Computed values

formula  symmetry  theory  number of electrons in occupied 6s states per Tl atom  occupied Tl 6s band centre relative to the VBM [eV]  number of electrons in occupied 6p states per Tl atom  number of electrons in occupied 4d states per Ag atom  occupied Ag 4d band centre relative to the VBM [eV]  number of electrons in occupied 6d states per Pu atom
TlAgPuCl6  P-31c  r2SCAN+U  1.9  -3.36  0.6  9.9  -1.58  2.2